DFT results

When the coherent twin interface on the (111) plane in InAs [#216] (rotation twin, +3% strain along the plane normal (tension positive), mechanical work at that constant stress taken into account) is calculated with HSE06 on r²SCAN geometries, the electron potential energy discontinuity at the fault, positive if higher on the cation-face side is 0.010 eV.

We ran PBEsol on r²SCAN geometries on the (111) extrinsic stacking fault in SiC [#216] and found that its electron potential energy discontinuity at the fault, positive if higher on the cation-face side is 0.243 eV.